Simulation summary

formula, symmetry, system, theory, electron affinity χ [eV]
TaNbAsP, "Imm2, #44", "(010) face, d_slab = 3.4 Å", DFT (PBEsol), 4.73